With r²SCAN, we obtain for ZrGaAl (Pnma) an elastic shear modulus of 80.6 GPa, a Young's modulus of elasticity of 197 GPa, a lateral contraction ratio ν of 0.22, a mass density of 5.91 g cm⁻³, a modulus of hydrostatic compression of 119 GPa and an A_U of 0.10.
With r²SCAN, we obtain for Ti8FeNi3 (P4/mmm) an elastic shear modulus of 67.8 GPa, a Young's modulus of elasticity of 177 GPa, a lateral contraction ratio ν of 0.31, a mass density of 5.94 g cm⁻³, a modulus of hydrostatic compression of 154 GPa and an A_U of 0.24.